Relaxed structures from a DFT study of Ti(C6H6)2 adsorbed on Si-terminated C54-TiSi2(111) precovered with 8.8 Cl per nm²

They can include metastable forms and reference structures, such as a clean host or a free molecule. Learned potentials proposed many of the starting structures, and made any amorphous part.

A slab (C12Cl16H12Si64Ti33, net moment 1.1 μB), relaxed in rev-vdW-DF2 with the first 40 atoms held:
137
Lattice="13.9682 0 0 -5.9337 13.0041 0 0 0 27.5" pbc="T T F"
Si 10.981 0.555 6
Si 1.509 2.181 6
Si 6.006 3.806 6
Si 10.502 5.432 6
Si 1.03 7.057 6
Si 5.526 8.683 6
Si -3.946 10.308 6
Si 0.551 11.934 6
Si 8.08 1.548 6.934
Si -1.392 3.174 6.934
Si 3.104 4.799 6.934
Si 7.601 6.425 6.934
Si -1.871 8.05 6.934
Si 2.625 9.676 6.934
Si 7.122 11.301 6.934
Si -2.35 12.927 6.934
Ti 13.449 0.798 7.256
Ti 3.977 2.423 7.256
Ti 8.473 4.049 7.256
Ti -0.999 5.674 7.256
Ti 3.498 7.3 7.256
Ti 7.994 8.925 7.256
Ti -1.478 10.551 7.256
Ti 3.019 12.176 7.256
Ti 6.051 0.165 8.19
Ti 10.548 1.791 8.19
Ti 1.076 3.416 8.19
Ti 5.572 5.042 8.19
Ti 10.068 6.667 8.19
Ti 0.597 8.293 8.19
Ti 5.093 9.918 8.19
Ti -4.379 11.544 8.19
Si 1.948 1.04 8.512
Si 6.445 2.666 8.512
Si 10.941 4.291 8.512
Si 1.469 5.917 8.512
Si 5.965 7.542 8.512
Si -3.506 9.168 8.512
Si 0.99 10.793 8.512
Si 5.486 12.419 8.512
Si 8.524 0.468 9.421
Si 12.967 2.098 9.433
Si 3.502 3.693 9.42
Si 7.998 5.315 9.432
Si 3.031 8.6 9.415
Si -1.975 11.857 9.442
Si -1.432 6.942 9.48
Si 7.538 10.213 9.45
Si 4.371 1.335 9.702
Si 8.845 2.912 9.729
Si -0.645 4.533 9.734
Si 3.856 6.217 9.682
Si 8.308 7.802 9.71
Si -1.159 9.441 9.722
Si 3.366 11.084 9.659
Si 7.857 12.716 9.716
Si 10.412 5.527 10.477
Si 0.508 12.05 10.468
Si 10.939 0.687 10.559
Si 1.41 2.234 10.58
Si 5.489 8.732 10.613
Si -4.013 10.392 10.6
Si 1.036 7.157 10.671
Si 6.05 3.822 10.789
Ti 6.312 6.343 11.028
Ti 1.318 9.667 11.004
Ti 5.785 11.275 11.037
Ti 1.791 4.728 11.051
Ti 6.908 1.447 11.21
Ti 11.303 3.168 11.152
Ti -3.156 8.011 11.167
Ti -3.593 12.874 11.252
Si 4.177 4.911 11.849
Ti 3.81 2.432 11.927
Ti 8.453 4.111 11.936
Ti 3.458 7.384 11.934
Si 3.745 9.865 11.933
Ti 3.008 12.242 11.916
Ti 13.346 0.799 12.013
Ti -0.991 5.729 11.971
Ti 7.816 8.958 11.968
Ti -1.56 10.583 12.011
Si 4.852 0.169 12.055
Si 9.315 1.74 12.199
Si -0.181 3.303 12.227
Si 8.698 6.611 12.249
Si -0.696 8.202 12.201
Si 8.172 11.406 12.182
Si 10.612 5.282 12.82
Si 0.656 11.72 12.81
Si 11.054 0.374 13.084
Si 1.607 1.897 13.132
Si 5.588 9.302 13.183
Si 1.184 6.008 13.284
Si -3.98 9.475 13.269
Cl 5.04 6.119 13.522
Cl -3.16 11.67 13.552
Si 6.636 2.16 13.654
Cl 2.175 7.851 14.016
Cl 7.89 7.47 14.187
Cl -0.74 9.284 14.187
Cl 7.759 12.37 14.193
Cl 4.609 2.817 14.277
Cl 7.616 4.071 14.294
Cl 2.236 11.433 14.33
Cl -2.015 5.771 14.493
H -1.037 2.816 14.99
H 10.428 2.833 15.061
Cl 1.541 4.992 15.106
Cl 1.749 1.595 15.274
Cl 5.26 9.445 15.286
Cl 10.702 0.107 15.359
Cl -3.761 9.211 15.361
Cl 7.057 1.19 15.489
C 12.407 2.929 15.939
C 10.992 2.947 15.987
H 6.808 11.259 16.501
C -0.831 3.144 17.133
H 0.256 3.2 17.096
H 9.217 2.899 17.221
C 10.304 2.976 17.205
H -5.25 12.684 17.226
Ti 11.88 1.194 17.41
C 6.714 11.892 17.381
H 4.63 11.339 17.693
C 7.779 12.698 17.779
C 5.461 11.937 18.066
C 11.047 3.095 18.417
C 12.448 3.287 18.352
C 13.534 0.58 18.877
H 0.385 1.222 19.193
C 5.306 12.75 19.198
H -0.954 3.438 19.271
H 10.53 3.142 19.375
C 12.31 0.571 19.607
H 4.36 12.771 19.739
H 12.191 1.223 20.471

A slab (C12Cl16H12Si64Ti33, net moment 1.1 μB), relaxed in rev-vdW-DF2 with the first 40 atoms held:
137
Lattice="13.9682 0 0 -5.9337 13.0041 0 0 0 27.5" pbc="T T F"
Si 10.981 0.555 6
Si 1.509 2.181 6
Si 6.006 3.806 6
Si 10.502 5.432 6
Si 1.03 7.057 6
Si 5.526 8.683 6
Si -3.946 10.308 6
Si 0.551 11.934 6
Si 8.08 1.548 6.934
Si -1.392 3.174 6.934
Si 3.104 4.799 6.934
Si 7.601 6.425 6.934
Si -1.871 8.05 6.934
Si 2.625 9.676 6.934
Si 7.122 11.301 6.934
Si -2.35 12.927 6.934
Ti 13.449 0.798 7.256
Ti 3.977 2.423 7.256
Ti 8.473 4.049 7.256
Ti -0.999 5.674 7.256
Ti 3.498 7.3 7.256
Ti 7.994 8.925 7.256
Ti -1.478 10.551 7.256
Ti 3.019 12.176 7.256
Ti 6.051 0.165 8.19
Ti 10.548 1.791 8.19
Ti 1.076 3.416 8.19
Ti 5.572 5.042 8.19
Ti 10.068 6.667 8.19
Ti 0.597 8.293 8.19
Ti 5.093 9.918 8.19
Ti -4.379 11.544 8.19
Si 1.948 1.04 8.512
Si 6.445 2.666 8.512
Si 10.941 4.291 8.512
Si 1.469 5.917 8.512
Si 5.965 7.542 8.512
Si -3.506 9.168 8.512
Si 0.99 10.793 8.512
Si 5.486 12.419 8.512
Si 8.524 0.468 9.421
Si 12.968 2.098 9.433
Si 3.501 3.693 9.42
Si 7.998 5.315 9.432
Si 3.031 8.6 9.415
Si -1.974 11.857 9.442
Si -1.432 6.942 9.48
Si 7.538 10.214 9.45
Si 4.371 1.335 9.701
Si 8.845 2.912 9.729
Si -0.645 4.533 9.734
Si 3.856 6.217 9.682
Si 8.308 7.801 9.71
Si -1.159 9.441 9.722
Si 3.366 11.084 9.659
Si 7.857 12.715 9.716
Si 10.412 5.526 10.477
Si 0.509 12.05 10.468
Si 10.939 0.686 10.56
Si 1.41 2.233 10.581
Si 5.489 8.732 10.612
Si -4.013 10.391 10.6
Si 1.036 7.156 10.671
Si 6.051 3.822 10.789
Ti 6.312 6.343 11.029
Ti 1.318 9.666 11.004
Ti 5.785 11.274 11.038
Ti 1.791 4.727 11.051
Ti 6.909 1.446 11.21
Ti 11.303 3.168 11.151
Ti -3.156 8.01 11.167
Ti -3.593 12.874 11.252
Si 4.177 4.911 11.849
Ti 3.81 2.431 11.927
Ti 8.454 4.109 11.936
Ti 3.458 7.383 11.935
Si 3.745 9.864 11.933
Ti 3.007 12.241 11.915
Ti 13.346 0.798 12.014
Ti -0.991 5.728 11.971
Ti 7.816 8.957 11.968
Ti -1.56 10.582 12.011
Si 4.852 0.168 12.055
Si 9.318 1.739 12.2
Si -0.18 3.302 12.227
Si 8.698 6.61 12.249
Si -0.697 8.201 12.201
Si 8.172 11.405 12.183
Si 10.612 5.281 12.82
Si 0.655 11.718 12.81
Si 11.055 0.365 13.083
Si 1.609 1.895 13.134
Si 5.587 9.293 13.182
Si 1.183 6.005 13.285
Si -3.98 9.473 13.269
Cl 5.04 6.116 13.523
Cl -3.16 11.668 13.552
Si 6.639 2.159 13.654
Cl 2.175 7.846 14.018
Cl 7.893 7.468 14.187
Cl -0.739 9.283 14.187
Cl 7.762 12.368 14.194
Cl 4.612 2.816 14.277
Cl 7.62 4.07 14.295
Cl 2.233 11.429 14.331
Cl -2.016 5.764 14.495
H -0.979 2.803 15.022
H 10.486 2.816 15.032
Cl 1.535 4.988 15.109
Cl 1.755 1.591 15.276
Cl 5.255 9.429 15.286
Cl 10.704 0.086 15.359
Cl -3.761 9.211 15.362
Cl 7.059 1.189 15.489
C 11.027 2.927 15.973
C 12.442 2.908 15.959
H 6.803 11.23 16.496
H 9.221 2.862 17.163
C 10.308 2.944 17.174
C -0.827 3.118 17.173
H 0.261 3.178 17.163
H -5.249 12.653 17.207
Ti 11.883 1.168 17.41
C 6.715 11.864 17.377
H 4.631 11.318 17.7
C 7.784 12.669 17.767
C 5.466 11.913 18.068
C 11.02 3.063 18.404
C 12.422 3.26 18.374
C 13.547 0.553 18.864
H 0.401 1.195 19.175
C 5.321 12.726 19.202
H 10.48 3.105 19.349
H -1.005 3.411 19.308
C 12.329 0.544 19.604
H 4.378 12.751 19.749
H 12.215 1.197 20.468

A slab (C12Cl16H12Si64Ti33, net moment 1 μB), relaxed in rev-vdW-DF2 with the first 40 atoms held:
137
Lattice="13.9682 0 0 -5.9337 13.0041 0 0 0 27.5" pbc="T T F"
Si 10.981 0.555 6
Si 1.509 2.181 6
Si 6.006 3.806 6
Si 10.502 5.432 6
Si 1.03 7.057 6
Si 5.526 8.683 6
Si -3.946 10.308 6
Si 0.551 11.934 6
Si 8.08 1.548 6.934
Si -1.392 3.174 6.934
Si 3.104 4.799 6.934
Si 7.601 6.425 6.934
Si -1.871 8.05 6.934
Si 2.625 9.676 6.934
Si 7.122 11.301 6.934
Si -2.35 12.927 6.934
Ti 13.449 0.798 7.256
Ti 3.977 2.423 7.256
Ti 8.473 4.049 7.256
Ti -0.999 5.674 7.256
Ti 3.498 7.3 7.256
Ti 7.994 8.925 7.256
Ti -1.478 10.551 7.256
Ti 3.019 12.176 7.256
Ti 6.051 0.165 8.19
Ti 10.548 1.791 8.19
Ti 1.076 3.416 8.19
Ti 5.572 5.042 8.19
Ti 10.068 6.667 8.19
Ti 0.597 8.293 8.19
Ti 5.093 9.918 8.19
Ti -4.379 11.544 8.19
Si 1.948 1.04 8.512
Si 6.445 2.666 8.512
Si 10.941 4.291 8.512
Si 1.469 5.917 8.512
Si 5.965 7.542 8.512
Si -3.506 9.168 8.512
Si 0.99 10.793 8.512
Si 5.486 12.419 8.512
Si -0.947 2.073 9.434
Si 8.043 5.338 9.432
Si -1.907 11.833 9.426
Si 8.459 0.466 9.469
Si 3.486 3.715 9.46
Si -1.496 6.954 9.457
Si 3.093 8.578 9.457
Si 7.515 10.215 9.464
Si 8.847 2.906 9.682
Si -0.649 4.565 9.744
Si 3.88 6.162 9.724
Si 8.349 7.831 9.739
Si -1.107 9.405 9.661
Si 3.362 11.09 9.739
Si 7.896 12.652 9.68
Si 4.337 1.327 9.754
Si 10.866 0.626 10.55
Si 5.903 3.884 10.549
Si 1.004 7.162 10.501
Si 1.439 2.257 10.627
Si 10.42 5.523 10.604
Si 5.467 8.792 10.602
Si -4.059 10.365 10.579
Si 0.48 12.03 10.629
Ti 1.381 9.65 11.031
Ti -3.593 12.876 11.047
Ti 11.337 3.135 11.06
Ti 6.354 6.398 11.056
Ti 1.857 4.74 11.238
Ti -3.082 7.992 11.25
Ti 5.9 11.26 11.249
Ti 6.847 1.51 11.273
Ti 13.275 0.849 11.762
Ti 8.302 4.131 11.766
Ti -1.648 10.596 11.751
Ti 3.406 7.361 11.914
Ti 7.906 8.974 12.03
Ti 3.841 2.432 12.063
Ti -1.162 5.646 12.055
Ti 2.885 12.235 12.061
Si 9.336 1.901 12.216
Si 4.406 5.052 12.186
Si -0.594 8.362 12.159
Si 3.713 9.831 12.215
Si 8.406 11.626 12.222
Si 4.68 0.01 12.258
Si -0.278 3.254 12.275
Si 8.698 6.54 12.258
Si 1.045 6.791 12.862
Si 11.109 0.565 13.059
Si 6.147 3.683 13.119
Si 1.272 0.984 13.21
Si 10.291 4.326 13.199
Si 5.518 7.7 13.186
Si -3.747 10.417 13.185
Si 0.321 10.633 13.205
Cl 2.3 3.576 13.544
Cl -2.674 6.807 13.536
Cl 7.253 0.321 13.553
Cl 6.318 10.018 13.566
Cl 4.369 1.085 14.214
Cl 8.528 7.722 14.191
Cl 3.482 10.978 14.24
Cl -0.584 4.347 14.264
Cl 2.381 7.219 14.484
Cl 6.377 3.623 15.231
Cl 5.569 7.21 15.23
Cl 1.301 0.815 15.298
Cl 10.255 4.144 15.29
Cl 0.402 10.267 15.276
Cl -3.67 10.389 15.31
Cl 11.445 0.76 15.357
H 8.781 1.655 15.815
H 7.176 11.54 15.836
H 1.779 12.428 16.1
H 5.426 9.801 16.185
C 8.845 1.139 16.773
C 6.674 11.455 16.799
C 2.32 12.889 16.924
C 5.686 10.49 16.986
Ti 4.637 12.597 17.524
H 13.651 0.182 17.627
H 10.108 2.681 17.669
C 9.606 1.728 17.826
C 6.985 12.404 17.819
C 2.469 12.18 18.148
C 4.977 10.437 18.218
H 1.996 11.208 18.275
H 4.217 9.675 18.378
C 9.624 1.097 19.084
C 6.39 12.259 19.084
C 5.414 11.263 19.294
C 3.064 12.85 19.255
H 10.142 1.564 19.922
H 6.664 12.931 19.898
H 3.082 12.371 20.232
H 4.961 11.155 20.277
